Computed values

Compound & Symmetry & Case & Functional & Effective mass of electrons [m0] \\
\hline
Mg2ZnCl6 & C2/m, No. 12 & two-dimensional structure, 1 layer & PBE+D3(BJ) & 0.67 \\